DFT results

cubic Rb2UPuSe6 (space group Fm-3m)
functional: r2SCAN+rVV10
average Rb Bader charge: 0.84 e
average U Bader charge: 1.99 e
average Pu Bader charge: 1.79 e
average Se Bader charge: -0.91 e